First-principles data

Within MACE-MPA-0 (machine-learned potential), sodium indium tin telluride (NaInSnTe₄) [I4̄, tetragonal] is found to have a bulk elastic modulus of 16 GPa.

Mg3Ga2O6 [R3m] was studied in r2SCAN, where its bulk elastic modulus equals 160 GPa.